DFT results

Within DFT (r2SCAN), LiMoC2 (space group R-3m) is found to have a lattice constant a of 3.089 Å and a unit-cell parameter c of 15.34 Å.